## chalcopyrite cadmium silicon arsenide, neutral silicon-site vacancy (V<sub>Si</sub>), Si-rich limit
r²SCAN results
formation energy of the unrelaxed defect: 3.90 eV

## Mg<sub>3</sub>V<sub>2</sub>O<sub>8</sub> (magnesium orthovanadate) (Cmce, No. 64), neutral oxygen-site vacancy (v<sub>O</sub>), Wyckoff site 16g, x = 0.23, y = 0.12, z = 0.5, oxygen-rich environment
r²SCAN results
formation energy of the unrelaxed defect: 5.84 eV